First-principles data

crystal; space group; system; functional; remark; initial-state In 3d binding-energy shift from the perfect crystal (one atom 1.0 Å from the defect's centre) [eV]; initial-state In 3d binding-energy shift from the perfect crystal (one atom 2.8 Å from the defect's centre) [eV]; initial-state In 3d binding-energy shift from the perfect crystal (one atom 2.9 Å from the defect's centre) [eV]; initial-state In 3d binding-energy shift from the perfect crystal (mean over 2 atoms 3.2 Å from the defect's centre) [eV]; initial-state P 2p binding-energy shift from the perfect crystal (mean over 2 atoms 3.5 Å from the defect's centre) [eV]; initial-state In 3d binding-energy shift from the perfect crystal (one atom 4.2 Å from the defect's centre, the lower in value of 2 sorts there) [eV]
zinc-blende indium monophosphide; F-43m; nitrogen-oxygen pair (NP–OP), charge -1; DFT (r2SCAN); "such values missed their lab check, which had only other elements; one k-point can split like atoms by about 0.3 eV"; -0.40; 0.12; 0.13; -0.11; -0.41; -0.25